{"compound": "Ga2HgSi6Se2", "space_group": "P-3m1, #164", "method": "HSE06 with spin-orbit coupling where it matters, over all directions", "electron band mass [m₀]": 0.92}
{"compound": "PtSeS", "space_group": "R3m, #160", "method": "HSE06 with spin-orbit coupling where it matters, over all directions", "electron band mass [m₀]": 0.47}
{"compound": "AgMg2InTe4", "space_group": "I-42m", "method": "HSE06 with spin-orbit coupling where it matters, over all directions", "electron band mass [m₀]": 0.17}
{"compound": "Al3Sc3C2O5", "space_group": "P63/mmc, #194", "method": "HSE06 with spin-orbit coupling where it matters, over all directions", "electron band mass [m₀]": 0.50}
{"compound": "AlTlF6", "space_group": "Fm-3m, #225", "method": "HSE06 with spin-orbit coupling where it matters, over all directions", "electron band mass [m₀]": 0.57}
{"compound": "zinc hexafluorogermanate", "space_group": "Fm-3m, #225", "method": "HSE06 with spin-orbit coupling where it matters, over all directions", "electron band mass [m₀]": 0.45}
{"compound": "cubic double perovskite AlSr2SbO6", "method": "r2SCAN, without spin-orbit coupling, over all directions", "electron band mass [m₀]": 0.34}
{"compound": "zinc tin phosphide", "space_group": "P-4m2, #115", "method": "HSE06 with spin-orbit coupling where it matters, over all directions", "electron band mass [m₀]": 0.19}
{"compound": "HgCdZn2S4", "space_group": "I-42m", "method": "r2SCAN, without spin-orbit coupling, over all directions", "electron band mass [m₀]": 0.16}
{"compound": "wurtz-stannite HgCu2SiSe4", "method": "HSE06 with spin-orbit coupling where it matters, over all directions", "electron band mass [m₀]": 0.13}
{"compound": "PbSe", "space_group": "I41/amd", "system": "carriers: electrons", "method": "HSE06 with spin-orbit coupling where it matters, over all directions", "electron band mass [m₀]": 0.23, "observed": "PbSe (Fm-3m): electron mass = 0.07 m_e (300 K)"}
{"compound": "Lu2CoMnO6", "space_group": "P21/c", "method": "r2SCAN+U, without spin-orbit coupling, over all directions", "electron band mass [m₀]": 2.68}
{"compound": "Si6As8Se3", "space_group": "P31m, #157", "system": "carriers: electrons", "method": "HSE06 with spin-orbit coupling where it matters, over all directions", "electron band mass [m₀]": 0.35}
{"compound": "Li4YMgP3", "space_group": "R3m", "method": "HSE06 with spin-orbit coupling where it matters, over all directions", "electron band mass [m₀]": 0.46}
{"compound": "calcium-ferrite-type CaGa2O4", "space_group": "Pnma, #62", "system": "carriers: electrons", "method": "HSE06 with spin-orbit coupling where it matters", "electron band mass [m₀]": 0.32}
{"compound": "Sr2CoSbO6", "space_group": "P-1", "method": "r2SCAN+U, without spin-orbit coupling, over all directions", "electron band mass [m₀]": 12.22}